DFT results

Q: What does DFT-PBEsol give for a neutral C_i center in TiCu2Ge [P4/mmm, No. 123] (32-atom supercell, referenced to the pure elements)?
A: The E_f is 0.4 eV.

Q: What does TM give for a neutral V_P center (next to 3 Ga and 1 In) in InGa2P2Sb [Cm, No. 8] (36-atom supercell, referenced to the pure elements) (remark: doubtful: it includes the strain energy of another functional's geometry)?
A: The E_f is 2.6 eV.

Q: What does DFT-PBEsol give for a neutral Hf vacancy in FeB-type HfSi [Pnma] (32-atom cell, Si-rich)?
A: The E_f is 2.0 eV.

Task: estimate the DFT-PBEsol result for a neutral V_N center (site 1 of 2) in Sc10Ge4N3 [I4/mmm, No. 139] (34-atom supercell, referenced to the pure elements).
Answer: E_f 4.7 eV

Task: estimate the DFT-PBEsol result for a neutral Sr vacancy in Sr2Pt3AgSn4 [P-4m2] (30-atom cell, from the pure elements).
Answer: E_f 3.6 eV

Task: estimate the DFT-r2SCAN result for a neutral V_O center (site 3 of 4) in MgZrGe2O7 [C2, No. 5] (33-atom supercell, referenced to the pure elements).
Answer: E_f 3.2 eV

Task: estimate the DFT-PBEsol result for a neutral Au_Pt center (site 3 of 4) in Rh2Pt9Au [P4/mmm, No. 123] (24-atom supercell, referenced to the pure elements).
Answer: E_f 0.4 eV

Task: estimate the DFT-HSE06 result for a neutral Sn-on-Ti antisite in Ti2CuSn [P4/mmm] (32-atom cell, from the pure elements) (remark: doubtful: it includes the strain energy of another functional's geometry).
Answer: E_f 0.7 eV

Task: estimate the DFT-r2SCAN result for a neutral V_C center (site 3 of 4) in ordered Sn0.125Si0.875C [C2, No. 5] (48-atom supercell, referenced to the pure elements) (remark: doubtful: the run may have ended in a false, metastable or unconverged electronic or spin state).
Answer: E_f 4.9 eV

Q: What does PET-OMat-S (machine-learned potential) give for a neutral V_Pd center (site 3 of 3) in Ca2Pd4AlGe3 [P-4m2, No. 115] (30-atom supercell, referenced to the pure elements)?
A: The E_f is 1.7 eV.

Q: What does SG4 give for a neutral V_In center (next to 12 Rh) in Rh7In3 [P-1, No. 2] (In-rich environment, 30 atoms per supercell) (remark: doubtful: it includes the strain energy of another functional's geometry)?
A: The E_f is 3.8 eV.

Q: What does MS-PBEl give for a neutral Sr_i center in Sr3Pd4Sb4 [Immm, No. 71] (33-atom supercell, referenced to the pure elements) (remark: doubtful: it includes the strain energy of another functional's geometry)?
A: The E_f is 1.6 eV.

Task: estimate the MACE-MPA-0+D3(BJ) (machine-learned potential) result for a neutral V_Cd center (site 4 of 5) in Cd5ZnS3Se3 [Cm, No. 8] (24-atom supercell, referenced to the pure elements).
Answer: E_f 2.8 eV

Q: What does r2SCAN+D3(BJ) give for a neutral Nb-on-Hf antisite (site 1 of 3) in Hf3Ta3NbC7 [P1] (28-atom cell, from the pure elements)?
A: The E_f is 1.1 eV.

Task: estimate the DFT-PBEsol result for a neutral V_K center (12-fold site) in K8Na3Tl13 [R-3m, No. 166] (24-atom supercell, referenced to the pure elements).
Answer: E_f 0.8 eV

Task: estimate the PET-OMat-S (machine-learned potential) result for a neutral Ca vacancy (14-fold site) in Ca4Bi2O [I4/mmm] (35-atom cell, from the pure elements).
Answer: E_f 2.6 eV

Task: estimate the DFT-PBEsol result for a neutral Sr vacancy in Li4SrBi2 [R-3m] (49-atom cell, from the pure elements).
Answer: E_f 3.2 eV

Q: What does DFT-PBEsol give for a neutral V_N center (3-fold site) in SrMg2WN4 [Pmn21, No. 31] (32-atom supercell, referenced to the pure elements) (remark: doubtful: a label or description may not fit the structure that was computed)?
A: The E_f is 3.7 eV.

Q: What does DFT-r2SCAN give for a neutral N interstitial in Ba3CaIr2O9 [P-3m1] (30-atom cell, from the pure elements)?
A: The E_f is 2.9 eV.

Task: estimate the mBEEF result for a neutral v_V center in Nb2VMo [F-43m, No. 216] (32-atom supercell, referenced to the pure elements) (remark: doubtful: it includes the strain energy of another functional's geometry).
Answer: E_f 3.1 eV

Q: What does r2SCAN+rVV10 give for a neutral Hf vacancy (site 2 of 2) in Hf3GeO8 [P2/m] (24-atom cell, from the pure elements) (remark: doubtful: it includes the strain energy of another functional's geometry)?
A: The E_f is 18.0 eV.

Q: What does SCAN give for a neutral V_Pb center (site 3 of 3) in Pb6SnS7 [Immm, No. 71] (28-atom supercell, referenced to the pure elements) (remark: doubtful: it includes the strain energy of another functional's geometry)?
A: The E_f is 1.8 eV.

Q: What does r2SCAN+SOC give for a neutral V_Ta center (site 1 of 2) in HfTa2NbC4 [Pmm2, No. 25] (32-atom supercell, referenced to the pure elements) (remark: doubtful: it includes the strain energy of another functional's geometry)?
A: The E_f is 4.9 eV.

Task: estimate the r2SCAN+rVV10 result for a neutral V_Au center in Pd2Au3AgIn3 [P-62m, No. 189] (27-atom supercell, referenced to the pure elements).
Answer: E_f 0.4 eV